Calculated properties

When a Sr_K center in ZnNaK₂F₆ (space group I4/m, #87) (sublattice concentration 1/6) is calculated with GGA-PBEsol, the substitution energy E_sub is -5.84 eV.

When an Ag_In center in InAs (sublattice concentration 1/16) is calculated with HSE (remark: doubtful: it includes the strain energy of another functional's geometry), the substitution energy E_sub is 2.60 eV.

We ran r²SCAN on Se substituting for Bi (site 3 of 4) in MgBi4O8 (space group P1) (1 in 8) and found that its substitution energy E_sub is 0.74 eV.

We ran GGA-PBEsol on a Ga_Pt center (next to 3 Pt and 3 Te) in Pt₂Te₃ (space group C2/m, #12) (sublattice concentration 1/12) and found that its substitution energy E_sub is 0.73 eV.

We ran PET-MAD-S 1.6 (machine-learned potential) on a Cs_K center in AuKBr₆ (space group P1̄, #2) (sublattice concentration 1/4) and found that its substitution energy E_sub is -0.23 eV.

When an Au_Co center in Al₉Co₂Sr (space group P6/mmm, #191) (sublattice concentration 1/4) is calculated with r²SCAN, the substitution energy E_sub is 1.65 eV.

We ran HSE on Sb substituting for Bi in NiPtBi2O8 (space group P2/m) (1 in 4) (remark: doubtful: it includes the strain energy of another functional's geometry) and found that its substitution energy E_sub is -2.49 eV.

We ran rMS-RPBEl on Pd substituting for Cu in IrCoCuSi (space group F-43m) (1 in 8) (remark: doubtful: it includes the strain energy of another functional's geometry) and found that its substitution energy E_sub is 1.04 eV.

We ran GAM on a Ga_Pt center in CuPtScMg (space group F4̄3m, #216) (sublattice concentration 1/8) (remark: doubtful) and found that its substitution energy E_sub is 0.58 eV.

We ran PET-OMat-S+D3(BJ) (machine-learned potential) on a Sb_Se center (site 2 of 2) in ordered ZnSe₀.₅Te₀.₅ (space group Pmm2, #25) (sublattice concentration 1/6) and found that its substitution energy E_sub is 2.03 eV.

When a Mn_Co center in AlCo₂U₂ (space group P4/mbm, #127) (sublattice concentration 1/12) is calculated with LDA (remark: doubtful: it includes the strain energy of another functional's geometry), the substitution energy E_sub is 0.12 eV.

When a Si_As center in CuPd₅As (space group P4/mmm, #123) (sublattice concentration 1/4) is calculated with BEEF-vdW (remark: doubtful: it includes the strain energy of another functional's geometry), the substitution energy E_sub is -0.73 eV.

We ran r2SCAN+rVV10 on a Tl_Si center in C40 WSi₂ (sublattice concentration 1/18) and found that its substitution energy E_sub is 3.58 eV.

We ran GGA-PBEsol on a Ga_In center (next to 3 As and 1 P) in Al₄In₂P₃As₃ (space group P3m1, #156) (sublattice concentration 1/8) and found that its substitution energy E_sub is -0.48 eV.

When an Ir_Cu center in tetragonal spinel GeCu₂O₄ (sublattice concentration 1/8) is calculated with PET-OMat-S (machine-learned potential), the substitution energy E_sub is 1.85 eV.

We ran r2SCAN+rVV10 on a Nb_V center in W₂VSi₆ (space group I4/mmm, #139) (sublattice concentration 1/4) and found that its substitution energy E_sub is 0.08 eV.

We ran r2SCAN+SOC on a Zn_Al center in Al₂Ga₂Rh₃ (space group R3̄m, #166) (sublattice concentration 1/8) (remark: doubtful: it includes the strain energy of another functional's geometry) and found that its substitution energy E_sub is 1.13 eV.

We ran r²SCAN on a Sn_Si center (site 5 of 5) in Si₅C₇ (space group Pm, #6) (sublattice concentration 1/20) and found that its substitution energy E_sub is 3.58 eV.

We ran r2SCAN+SOC on Pb substituting for Sb in Hf4SbAs2P (space group P-6m2) (1 in 4) (remark: doubtful: it includes the strain energy of another functional's geometry) and found that its substitution energy E_sub is 1.16 eV.

We ran r2SCAN-L on a Cd_Au center in AuBe₁₂ (space group I4/mmm, #139) (sublattice concentration 1/4) (remark: doubtful: it includes the strain energy of another functional's geometry) and found that its substitution energy E_sub is 1.11 eV.

We ran r2SCAN+D4 on a N_As center (next to 2 B) in GaIn₂BAs₄ (space group Pmm2, #25) (sublattice concentration 1/16) and found that its substitution energy E_sub is 0.12 eV.

When a Sr_Ba center (10-fold site) in BaHBr₂ (space group P2/m, #10) (sublattice concentration 1/8) is calculated with LDA (remark: doubtful: it includes the strain energy of another functional's geometry), the substitution energy E_sub is 0.33 eV.

When a Sb_Pb center (site 4 of 4) in Sn₃Pb₄Se₂Te₅ (space group Cm, #8) (sublattice concentration 1/12) is calculated with r²SCAN, the substitution energy E_sub is 1.63 eV.

When a Cu_Al center in sapphire (Al₂O₃) (sublattice concentration 1/16) is calculated with HSE, the substitution energy E_sub is 7.47 eV.

When a Se_As center in In₆P₅As (space group Pm, #6) (sublattice concentration 1/4) is calculated with MACE-MPA-0 (machine-learned potential), the substitution energy E_sub is -0.29 eV.

When a Mn_Cu center (site 1 of 2) in Cu₂RbFrTe₂ (space group Cm, #8) (sublattice concentration 1/12) is calculated with r2SCAN+rVV10 (remark: doubtful: it includes the strain energy of another functional's geometry), the substitution energy E_sub is 0.60 eV.

When a Cu_Ni center (site 1 of 2) in Al₄Ni₂PtRu (space group P4/mmm, #123) (sublattice concentration 1/8) is calculated with LDA (remark: doubtful: it includes the strain energy of another functional's geometry), the substitution energy E_sub is 0.90 eV.

When a Co_Ti center in B11 AuTi (space group P4/nmm, #129) (sublattice concentration 1/16) is calculated with PET-OMat-S (machine-learned potential), the substitution energy E_sub is 1.42 eV.

We ran SG4 on In substituting for Ga in LaPdGa (space group P31m) (1 in 9) (remark: doubtful: it includes the strain energy of another functional's geometry) and found that its substitution energy E_sub is 0.21 eV.

We ran GGA-PBEsol on Ga substituting for Al (next to 9 Al and 3 Cr) in Cr5Al8 (space group R3m) (1 in 16) and found that its substitution energy E_sub is 0.21 eV.

When a Cl_S center in Ti₇As₂S₂ (space group Imm2, #44) (sublattice concentration 1/6) is calculated with MACE-MPA-0 (machine-learned potential), the substitution energy E_sub is 2.28 eV.

When a Sb_Te center in 2H-WTe₂ (space group P6₃/mmc, #194) (sublattice concentration 1/16) is calculated with r2SCAN+rVV10, the substitution energy E_sub is 1.31 eV.